Calculated properties

zinc-blende cadmium(II) selenide, -3% biaxial strain in the (110) plane | bond-order (force field) | lowest zone-center optical phonon frequency (negative if imaginary) 233.8 cm^-1